{"compound": "aluminum nitride", "system": "complex of a nitrogen self-interstitial and a nitrogen self-interstitial, C1 geometry, q = 0", "method": "RPBE at r2SCAN's lattice", "shortest N–N bond length at the defect [Å]": 1.264}